bond-switching model of amorphous SiO₂ at normal density, one Ne atom, most favorable site in one cell, center to nearest glass atom 2.83 Å before insertion, shortest contact after insertion 2.85 Å for Ne–O; PBE0-D3(BJ) on r²SCAN+rVV10 geometries (remark: not checked against measurements; the glass is a bond-switching model); solution energy (from the free gas, negative if bound): -0.07 eV
wurtzite AlN co-doped with Zn (16.7% of cation sites) and Zr (16.7% of cation sites), zero external stress, single Al₃₂Zn₈Zr₈N₄₈ SQS cell, concerted ferroelectric switching via layered hexagonal geometry; DFT (PBEsol) (remark: the same calculation in r2SCAN+rVV10 missed its lab check; real films switch at far lower fields); intrinsic coercive field from the path's steepest slope (forward): 17.4 MV/cm; intrinsic coercive field from the path's steepest slope (backward): 17.1 MV/cm
gas-phase electron-impact dissociative ionization (CF₃CO)₂O + e⁻ → CF₃C(O)OC(O)CF₂⁺ (rearranged) + F + 2e⁻, parent molecule: trifluoroacetic anhydride; ωB97M-V//ωB97X-D3(BJ); thermochemical threshold energy at 0 K: 12.92 eV
the aqueous cleavage of the Si-N bond of Si(NHSiH3)2(OH)-NHSiH3 (a cluster model of silicon nitride) by NH3, 3 further explicit waters, etchant at 1 mol/L, associative path; ωB97M-V/C-PCM//B3LYP-D4 (remark: this method missed its lab check; ωB97M-V's Si-N barriers are far below those from measured etch rates); Gibbs energy barrier at 25 °C (largest rise from the reactants or any minimum reached first): 104.0 kJ/mol; log10 of the Eyring rate per bond in s⁻¹ (25 °C, 1 mol/L of etchant): -5.4
Ti(NH₃)Br₄(ads) → Ti(NH₂)Br₄(ads) + H(ads) on TiN(100) with mixed N/Ti termination; optB88-vdW//rev-vdW-DF2 (remark: this method puts whole depositions too far uphill); reaction energy (each species adsorbed separately): 0.75 eV
amorphous Al₂O₃ surface bearing 7.2 OH groups per nm², reaction O-H* + MoO2Cl2 → O-MoO2Cl* + HCl at a full inhibitor layer of hexafluoroacetylacetone (enol) (bound by Hhfac + OH* → C5HO2F6* + H2O; 2.7 per nm²), less one molecule per cell,, at a gas pressure of 10 Pa, in a 1.11 nm² simulation cell; transition-state theory on optB88-vdW//r²SCAN+rVV10 (remark: not checked against measurements; one patch of a glass that a learned potential made; the slab has a lower form; with estimated vibrations); log10 of the net rate per site in s⁻¹, ignoring competing reactions (250 °C): -1.8; log10 of the net rate per site in s⁻¹, ignoring competing reactions (400 °C): -2.0; log10 of the net rate per site in s⁻¹, ignoring competing reactions (550 °C): -2.1
amorphous indium gallium zinc oxide (In:Ga:Zn = 3:2:1 in atomic ratio) with interstitial oxygen, site with a peroxide configuration at q = 0, O–Ga and O–In bonds of 1.86 and 2.18 Å on one O and 2.16 and 2.17 Å on the other, respectively, E_F at the CBM, referenced to ½O₂; HISS (remark: a learned potential made the glass; not checked against measurements, and a related check on crystals missed; a single hole may be bound too weakly; one site in one model; includes a lasting rearrangement of the glass); formation energy (charge -1): -0.08 eV
short-circuited Al(111)/wurtzite Al₀.₆₇Sc₀.₃₃N(0001)/Al(111) capacitor, MFM stack with abrupt interfaces, single-domain FE of 10 cation layers, lower-fraction cation in ordered zigzag chains, FCC aluminum strained to the FE lattice; r²SCAN+rVV10 (remark: not checked against measurements); mean out-of-plane polar cation-anion offset in the bulk: 0.50 Å
orthorhombic RhSi [Pnma]; RPBE (remark: not checked against measurements); ballistic conductance per area (across the (111) plane): 0.312 ×10¹⁵ S/m²; ballistic conductance per area (mean over all planes): 0.253 ×10¹⁵ S/m²
Ti_Hf defect in a free-standing 1T-HfS₂ monolayer; r²SCAN+rVV10; most stable charge with Fermi level in mid gap: 0.00 e
single Na atom inserted into an amorphous SiN:H network with 20 at.% H, charge state +1, ground-state site in each structural model, averaged over models; r2SCAN meta-GGA (remark: this method missed its lab check; the glass is a bond-switching model; the guest binds to a flaw of the glass in some cells); distance from Na to its nearest atom: 2.38 Å
SiH3(NMe2) adsorbed on a free monolayer of h-BN, coverage 0.74 per nm², intact; rev-vdW-DF2//r²SCAN+rVV10 (remark: not checked against measurements); adsorption energy (negative if bound): -0.42 eV
GaAs, gold at the gallium position (AuGa), using elemental reference phases for the atomic chemical potentials; HSE06 hybrid DFT (remark: not checked against measurements); formation energy with Fermi level in mid gap: 2.25 eV; most stable charge with Fermi level in mid gap: -1 e; formation energy with Fermi level at valence band top (charge 0): 2.41 eV; formation energy with Fermi level at valence band top (charge -1): 2.92 eV; formation energy with Fermi level at valence band top (charge -2): 3.73 eV
AlSb [F-43m], Cr on Al's site; r²SCAN+rVV10; Bader charge of the Cr atom (defect charge +1): 0.81 e; Bader charge of the Cr atom (defect charge 0): 0.79 e; Bader charge of the Cr atom (defect charge -1): 0.73 e; Bader charge of the Cr atom (defect charge -2): 0.59 e
gaseous C6H11 (SMILES [CH]1CCCCC1); ωB97M-V//ωB97X-D3(BJ) (remark: not checked against measurements; the ion is at best metastable); adiabatic electron affinity: -0.03 eV
non-crystalline InGaZnO₄, O atom (neighbours Ga at 1.85 Å (which has 4 O), Zn at 2.05 Å (4 O), Zn at 2.13 Å (5 O), In at 2.15 Å (5 O); 3.01 Å from the defect) at an O vacancy (charge 0; the missing O was bonded to 1 In, 1 Ga and 1 Zn; nearest metals Ga at 1.8 Å, In at 2.1 Å, Zn at 2.4 Å, Ga at 2.8 Å and Ga at 3.2 Å), 1 eV smearing, energy calibration from the experimental ZnO peak position; LAK with a full core hole on r²SCAN geometries (remark: such values missed their lab check; a learned potential made the glass; it may ionize in a larger cell); peak energy of the O K-edge absorption (5th of 5 peaks): 544.2 eV
a-In–Ga–Zn–O with cation ratio In:Ga:Zn = 5:1:3, Zn atom (bonded to 4 O at 1.89 to 2.06 Å), undefected host, quenched structure no. 3; HSE06 on r²SCAN geometries (remark: such values missed their lab check; a learned potential made the glass); quadrupole coupling C_Q of ⁶⁷Zn: 24.1 MHz
aniline adsorbed on hydroxylated monoclinic HfO2(-111), with 2.3 terminal OH, 2.3 bridging OH and 2.3 H2O per nm², coverage 0.76 per nm², intact; rev-vdW-DF2//r²SCAN+rVV10 (remark: not checked against measurements); adsorption energy (negative if bound): -1.13 eV
formation of cyclo[CH₂CH₂CH₂CHCH]* and H* from cyclo[CH₂CH₂CH₂CH₂CH]* on the Rh(211) facet; harmonic transition-state theory on RPBE//rev-vdW-DF2; log10 of the forward rate constant in s⁻¹ (200 °C): 12.8; log10 of the forward rate constant in s⁻¹ (300 °C): 12.8; log10 of the forward rate constant in s⁻¹ (400 °C): 12.9; log10 of the backward rate constant in s⁻¹ (300 °C, per site at unit coverages): 7.8
loss of one Cl atom from adsorbed SiCl₃F to the surface, forming SiCl₂F* and Cl*, on Si-terminated Mo₅Si₃(110); r²SCAN+rVV10//rev-vdW-DF2 (remark: the same calculation in rev-vdW-DF2 missed its lab check); activation barrier from the adsorbed reactant: 0.68 eV; energy of the transition state relative to the gas-phase reactant: 0.27 eV
Ge(100)-p(2×2) (clean, buckled dimers), C atom (bonded to H and 2 C) of intact adsorbed acetylacetone (enol), 0.78 nm⁻² coverage; r²SCAN ΔSCF on r²SCAN+rVV10 geometries (remark: not checked against measurements); core-level C 1s binding-energy shift (relative to C bonded to H and 2 C in gaseous Hacac): -1.64 eV; initial-state part of the C 1s shift (relative to C bonded to H and 2 C in gaseous Hacac): 0.37 eV; final-state (screening) part of the C 1s shift (relative to C bonded to H and 2 C in gaseous Hacac): -2.01 eV
loss of one Cl atom from adsorbed AlHCl₂ to the surface, forming AlHCl* and Cl*, on Al-terminated Al₃Ta(110); optB88-vdW//rev-vdW-DF2 (remark: the same calculation in rev-vdW-DF2 missed its lab check; the top lies below the separated reactants or products); activation barrier from the adsorbed reactant: 0.55 eV; energy of the transition state relative to the gas-phase reactant: -1.59 eV
SiGe (F-43m) with Bi on 3.7% of the Si sites (8.7×10²⁰ cm⁻³), ordered alloy, periodic array of neutral dopants, at the undoped r2SCAN lattice, no spin-orbit coupling; r2SCAN meta-GGA (remark: not checked against measurements); number of free electrons per dopant: 1
aqueous reaction between the HF₂⁻ anion and SiH(SiH₃)₂-H (a cluster analogue of silicon) that breaks the Si–H bond, no further explicit waters, etchant at 1 mol/L, associative path; DLPNO-CCSD(T)/CBS//B3LYP-D4 plus ωB97M-V/SMD solvation (remark: this method missed its lab check; the change with temperature is unreliable; with so few waters the separated reactants lie too high, so the etchant seems too reactive); log10 of the Eyring rate per bond in s⁻¹ (80 °C, 1 mol/L of etchant): 0.2
an extra O atom in amorphous Ti37Al27C36, in one cell, at the highest saddle of the easiest endless path, with nearby atoms Al 1.77, Al 1.78, Ti 2.12 Å away; r2SCAN meta-GGA (remark: a learned potential made the glass); rough partial volume of O: 7.4 Å³; largest displacement of a host atom (one of Al): 0.25 Å
initially unpassivated RuAl(110) with iodine adsorbed to an areal density of 8.0 atoms/nm², A = 1.00 nm² per surface cell; r²SCAN+rVV10 (remark: r2SCAN+rVV10's magnetism here may be an artefact); number of broken back bonds in the cell: 0.0
a-Si₃N₄ with 4.3 NH₂/nm² and 4.3 NH/nm², reaction N-H* + Mo(MeCp)(CO)2(NO) → N-Mo(CO)2(NO)* + MeCpH (Mo(MeCp)(CO)2(NO) = dicarbonyl(methylcyclopentadienyl)(nitrosyl)molybdenum) at a full inhibitor layer of acetic acid (bound by AcOH + NH2* → C2H3O2* + NH3; 4.3 per nm²), at a gas pressure of 10 Pa, in a 1.16 nm² simulation cell; transition-state theory on rev-vdW-DF2//r²SCAN+rVV10 (remark: not checked against measurements; its edge-sharing tetrahedra may be unusually reactive; one patch of a glass that a learned potential made; the slab has a lower form; with estimated vibrations); log10 of the net rate per site in s⁻¹, ignoring competing reactions (150 °C): -26.1; log10 of the net rate per site in s⁻¹, ignoring competing reactions (250 °C): -21.6; log10 of the net rate per site in s⁻¹, ignoring competing reactions (350 °C): -18.5
amorphous In-Ga oxide (In:Ga = 1:5), O atom (neighbours Ga at 1.87 Å (which has 4 O), Ga at 1.89 Å (4 O), In at 2.11 Å (5 O); 2.23 Å from the defect) at an O vacancy (charge 0; the missing O was bonded to 3 Ga; nearest metals Ga at 1.5 Å, Ga at 1.6 Å, Ga at 2.3 Å, In at 3.1 Å and Ga at 3.4 Å); LAK on r²SCAN geometries (remark: such values missed their lab check; a learned potential made the glass); quadrupole coupling C_Q of ¹⁷O: 5.30 MHz; field-gradient asymmetry η: 0.73
gaseous MoF4, name: molybdenum tetrafluoride; PBE0-D3(BJ)//ωB97X-D3(BJ) (remark: the singlet is spin-contaminated, so the true gap is probably about twice this); electronic energy of the singlet relative to the triplet: 0.41 eV
gas-phase EI fragmentation C₂H₅F + e⁻ → [CH₃CHF]⁺ + H + 2e⁻, parent molecule: fluoroethane; CCSD(T)//ωB97X-D3(BJ); thermochemical threshold energy at 0 K: 12.10 eV
a-In–Ga–Zn–O with cation ratio In:Ga:Zn = 1:3:6, O atom (bonded to 1 In, 1 Ga and 2 Zn; 3.35 Å from the defect) at interstitial H (charge +1; as a hydroxyl; nearest metals Ga at 2.4 Å, Zn at 2.4 Å, Zn at 2.6 Å, Ga at 3.2 Å and Zn at 3.4 Å); r2SCAN meta-GGA (remark: not checked against measurements; a learned potential made the glass; without the cell's charged background, about 0.2 eV higher per unit of positive charge; with the core hole its sign may differ); initial-state O 1s binding-energy shift (relative to its element's mean in the defect-free film): 0.33 eV; initial-state O 1s binding-energy shift (relative to the same atom without the defect): 0.36 eV
the reaction cyclo[CH(SiI3)CHCHCHCH]* → (Cp)* + SiI3* on Si-terminated IrSi(011) (axes b < a < c); rev-vdW-DF2; Si-C distance in the transition state (breaking bond): 2.57 Å; magnitude of the transition state's imaginary frequency (rigid slab): 60 cm-1; net Bader charge on the adsorbate in the transition state: -0.91 e; zero-point correction to the forward barrier: -0.08 eV